bare (0001) face of ruthenium, RuO4 adsorbed on a full inhibitor layer of 2,2,6,6-tetramethyl-3,5-heptanedione (enol) (bound by Hthd → C11H19O2* + ½ H2; 1.9 per nm²), 1.57 nm² surface unit cell, gas-phase pressure of 10 Pa by transition-state theory on r²SCAN+rVV10 (remark: not checked against measurements; the adsorbed precursor is ionized, so this holds only at about one per cell; with estimated vibrations) -> log10 of the equilibrium fractional coverage by the intact molecule, ignoring reactions (250 °C) -2.0
gas-phase reaction In(OtBu)3 → In(OH)(OtBu)2 + Me2C=CH2 by ωB97M-V//PBE0-D3(BJ) (remark: not checked against measurements) -> reaction enthalpy at 298 K 67.1 kJ/mol, Gibbs energy of reaction at 298 K and 1 bar 7 kJ/mol, Gibbs energy of reaction at 500 K and 1 bar -36 kJ/mol, Gibbs energy of reaction at 700 K and 1 bar -79 kJ/mol
sapphire (alumina), La_{Al}, charge state 0, optimized geometry with off-center La, 1E20 defects/cc by PBEsol (partly with r²SCAN force constants) + T-matrix and Boltzmann transport (remark: the same calculation in r2SCAN missed its lab check) -> mean phonon-defect scattering rate from the mass change alone (2 THz) 2.1 ns⁻¹, mean phonon-defect scattering rate from the mass change alone (3 THz) 23 ns⁻¹, mean phonon-defect scattering rate from the mass change alone (4 THz) 280 ns⁻¹, mean phonon-defect scattering rate from the mass change alone (6 THz) 100 ns⁻¹, mean phonon-defect scattering rate from the mass change alone (8 THz) 70 ns⁻¹, mean phonon-defect scattering rate from the mass change alone (12 THz) 39 ns⁻¹
rearranged form of bare C54-TiSi2(001), after adsorbing 15.3 H per nm², reaction 1/2 H2(g) → H(surface), A = 1.57 nm² per surface cell by RPBE//r²SCAN+rVV10 (remark: not checked against measurements; a rebuilt layer, which a real surface needn't reach) -> mean reaction energy (from zero up to this coverage) 0.01 eV, mean reaction energy (from 11.5 per nm² up to this coverage) 0.07 eV
low-density non-crystalline InGaZnO4 (mass density 4.75 g/cm³), O atom (bonded to 1 In and 2 Ga at 1.88 to 2.13 Å), defect-free, melt-quenched sample 6 by r2SCAN (remark: such values missed their lab check; a learned potential made the glass) -> quadrupole coupling C_Q of ¹⁷O 4.15 MHz, field-gradient asymmetry η 0.53
F adsorbed on clean Si(100)-p(2×2) with tilted dimers, 6.8 atoms/nm², A = 1.18 nm² per surface cell by r²SCAN+rVV10 (remark: from a provisional projection) -> mean ICOHP of the intact back bonds to Si before the modification (surface Si bonded to 1 F of the added atoms) -5.59 eV, mean ICOHP of the intact back bonds to Si after the modification (surface Si bonded to 1 F of the added atoms) -5.50 eV
α-cristobalite SiO2(101) with 4.9 single silanols per nm², surface O atom (bonded to Si, and to Nb of the adsorbate; 0.1 Å below the adsorbate-free surface's top heavy atom) beside reacted Nb(NtBu)(NEt2)3 (turned into C16H41N4Nb (with H2 from the slab, on O)), coverage 0.61 per nm² by r²SCAN on r²SCAN+rVV10 geometries (remark: other products may be lower) -> Bader charge of O (ground state) -1.47 e, Bader charge of O (with the core hole, counting its charge) -0.85 e
gallium phosphide (GaP), Au_{Ga}, M_tot = 2 μ_B at q = 0, M_tot = 1 μ_B at q = -1 by HISS (remark: the spin is unsure; such barriers missed their lab check, and real ones can be far lower) -> Marcus capture barrier (hole capture at charge -1) 0.40 eV
free pair of neutral fluorine and krypton atoms, lowest-energy state found, ratio of the interatomic potential to the unscreened nuclear repulsion by scalar-relativistic r²SCAN (remark: not checked against measurements) -> screening function (0.45 Å apart) 0.0880, screening function (0.5 Å apart) 0.0728, screening function (0.6 Å apart) 0.0511, screening function (0.7 Å apart) 0.0353, screening function (0.8 Å apart) 0.0237, screening function (0.9 Å apart) 0.0157
bare (111) face of copper, trimethylaluminium adsorbed on a full inhibitor layer of acetic acid (bound by AcOH → C2H3O2* + ½ H2; 6.7 per nm²), less one molecule per cell,, slab cell with a surface area of 1.48 nm² by r²SCAN+rVV10 (remark: the inhibitors move aside, over an unknown barrier) -> shortest distance from the molecule's Al to an inhibitor's O 1.89 Å, height of the precursor's Al above the undisturbed layer's top heavy atom -0.4 Å, net Bader charge of the adsorbed molecule 0.16 e
the aqueous cleavage of the Al-N bond of Al(OH)2(H2O)-NHAl(OH)2(H2O) (a cluster model of AlN) by HF2⁻, 3 further explicit waters, etchant at 1 mol/L, a path on which the metal first binds the new group by LC-ωPBE-D3(BJ)/SMD//B3LYP-D4 (remark: this method missed its lab check; the change with temperature is unreliable; the metal has fewer neighbors than in many solids, so may react far more easily than its film; the metal may hold too few waters; ωB97M-V's barriers on metals are below measured ones; forms with a further bridge, which can be much lower, were left out) -> log10 of the Eyring rate per bond in s⁻¹ (80 °C, 1 mol/L of etchant) 6.1
oxygen vacancy in amorphous indium–gallium oxide (In:Ga atomic ratio 1:1), site-averaged by HSE06 (remark: a learned potential made the glass; not checked against measurements) -> lowest single-hop barrier (charge +2, the vacancy moves) 0.75 eV
bond scission in Si3H8* to give SiH3SiH2* and SiH3* on ZrSi2(021) with Si termination (axis convention c < a < b) by RPBE//rev-vdW-DF2 (remark: not checked against measurements; a pose with a barely broken bond is lower) -> reaction energy (each species adsorbed separately) -1.59 eV
an adlayer of NH3 on Si-terminated HfSi(210) (axes b < c < a), 1.07 nm² cell by harmonic free energies on r²SCAN+rVV10//rev-vdW-DF2 (remark: not checked against measurements; rough, and ignores reactions) -> equilibrium coverage (200 °C, under 10 Pa of NH3) 2.8 per nm², equilibrium coverage (300 °C, under 10 Pa of NH3) 0.9 per nm², equilibrium coverage (400 °C, under 10 Pa of NH3) 0.0 per nm²
gaseous Ru(CO)(N2), name: carbonyl(dinitrogen)ruthenium by binary-encounter-Bethe (BEB) theory on Hartree-Fock orbitals with an ωB97M-V threshold (remark: not checked against measurements; Hartree-Fock's electronic state may differ from DFT's) -> total electron-impact ionization cross section at 50 eV 10.6 Å², total electron-impact ionization cross section at 70 eV 11.5 Å², total electron-impact ionization cross section at 100 eV 11.5 Å², total electron-impact ionization cross section at 200 eV 9.56 Å², total electron-impact ionization cross section at 500 eV 5.87 Å², total electron-impact ionization cross section at 1000 eV 3.63 Å²
AlN(10-10), with one F on each top Al and one H on each top N, after replacing 6.5 N per nm² by 3 F each, 0.93 nm² cell by HSE06//r²SCAN+rVV10 (remark: a rebuilt layer, which a real surface needn't reach) -> highest occupied level of the slab's upper half (relative to vacuum) -7.58 eV, lowest unoccupied level of the slab's upper half (relative to vacuum) -2.68 eV